Simulation summary

| Compound | Space group | Case | Theory | Calculated band gap [eV] | experiment |
|---|---|---|---|---|---|
| LaInCu2O4 | P-3m1 | - | evGW0@PBEsol | 1.62 | - |
| rhombohedral InAl3As2Sb2 | R3m | P = 1.5 GPa | GGA-PBEsol | 0.48 | - |
| ZrNbSn | I4/mmm | +3% biaxial strain in the (110) plane, other dimensions held | HSE06 | 0.00 | - |
| B2 NiAl | Pm-3m | +4.5% shear strain between [001] and [110] | HSEsol | 0.00 | unstrained NiAl (CsCl structure, Pm-3m): band gap 0 eV (metallic, no gap) |